Simulation summary

Nb3S4 in P6_3/m; r2SCAN+rVV10; mean voltage with Li down to 0.05 V: 1.12 V; capacity for Li down to 0.05 V: 527 mAh/g; change of volume with Li down to 0.05 V: 75 %
Nb4S5 in Cmc21; r2SCAN+rVV10; mean voltage with Li down to 0.05 V: 1.11 V; capacity for Li down to 0.05 V: 504 mAh/g; change of volume with Li down to 0.05 V: 94 %
Ta2Mo2O11 in R-3m; r2SCAN+rVV10; mean voltage with Li down to 0.05 V: 1.29 V; capacity for Li down to 0.05 V: 808 mAh/g; change of volume with Li down to 0.05 V: 43 %
ordered In0.5Al0.5SiS3 in P1, metal: Li, role: anode; DFT-r2SCAN; mean voltage with Li down to 0.05 V: 0.87 V; capacity for Li down to 0.05 V: 1801 mAh/g; change of volume with Li down to 0.05 V: 149 %